lutetium scandate (LuScO3) [Pnma], (100) face, 11.3-Å-thick slab by DFT-PBEsol → electron affinity 2.6 eV
As2PSc4Se [P2/m] by DFT-r2SCAN → lattice constant a 6.652 Å, lattice constant b 3.842 Å, lattice constant c 6.665 Å, density 4.543 g/cm³, mean distance to the nearest neighbour 2.699 Å, mean distance from P to its 6 nearest neighbours 2.688 Å
yttrium bismuth telluride Y2BiTe [R-3m], (11-20) face, 8.7-Å-thick slab by DFT-HSE06 → theoretical band gap 0.0 eV
TiAl2 intermetallic [Pmmn] by DFT (LDA) → density of states within about 0.2 eV of the Fermi level 0.721 states/eV per atom